Computed values

Q: What does HSE06+D3(BJ) give for the H interstitial near the amorphous HfO2/monolayer WS2 interface (depth 0.4 Å in 1L-WS2 (from interface 2), 1 O neighbours at q = +1, 1 Hf neighbours at q = -1) (remark: one site in one model)?
A: The d_min of the H atom (bond to Hf, q = -1) is 1.933 Å and the intrinsic atomic orbital (IAO) partial charge of H in charge state -1 is -0.37 e.